First-principles data

We ran BEEF-vdW on rescaled rev-vdW-DF2 geometries on W in place of one Cu atom 3.7 Å below the Cu(110) surface (remark: the same calculation in rev-vdW-DF2 missed its lab check on pure metals) and found that its formation energy of substitutional W on the Cu site (referenced to the elemental solids) is 2.16 eV.